DFT results

| compound | case | theory | remark | log10 of the reaction probability at 250 °C |
|---|---|---|---|---|
| disordered RuO2 layer on Ru(0001), with 3.8 OH per nm² (a model of ruthenium's native oxide) | reaction Ru(tmm)(CO)3 → Ru(tmm)(CO)2* + CO (Ru(tmm)(CO)3 = tricarbonyl(trimethylenemethane)ruthenium), 1.57 nm² cell, gas at 10 Pa | transition-state theory on optB88-vdW//r2SCAN+rVV10 | r2SCAN+rVV10 missed its lab check on sticking probabilities; its electronic state is in doubt; one patch of a glass that a learned potential made; other bonds change too; with estimated vibrations | -8.6 |
| amorphous SiO2 film surface with an areal OH density of 4.1/nm² | reaction Ru(PhEt)(Et-chd) → Ru(PhEt)* + Et-chd (with further changes of bonds; Ru(PhEt)(Et-chd) = (1-ethyl-1,4-cyclohexadiene)(ethylbenzene)ruthenium), 1.45 nm² cell, gas at 10 Pa | transition-state theory on rev-vdW-DF2//r2SCAN+rVV10 | this method missed its lab check on sticking probabilities; a higher saddle may lie on the way; a lower path may exist; one patch of a glass that a learned potential made; other bonds change too; the products lie above the transition state; the slab has a lower form | -10.0 |